r²SCAN with hybrid band edges run on amorphous Ti0.7Si0.3O2 on monolayer MoS2 (remark: a learned potential made the glass; this method failed its lab check) finished: CBO (Ti0.7Si0.3O2 relative to MoS2) = 1.023 eV, VBO (hole barrier) = 2.79 eV